DFT results

Calculations on the complex formed by a substitutional N impurity at the O site and a H interstitial defect in cubic Y₂O₃ (Ia-3, cubic) (charge 0, atom: Y with 5 O at 2.26 to 2.30 Å, 1 N at 2.31 Å and 1 H at 2.35 Å, 2.3 Å from the defect) with r2SCAN ΔSCF (remark: such values missed their lab check, which had only other elements) yield an Y 3d XPS chemical shift vs. the equivalent site in the defect-free crystal of -0.26 eV, an Y 3d BE shift referenced to the mean over Y sites in the pristine host of -0.29 eV, an initial-state contribution to the Y 3d core-level shift relative to the same site in the perfect crystal of -0.18 eV and a ΔE_B(Y 3d) due to final-state effects (vs. the same site in the pristine host) of -0.08 eV.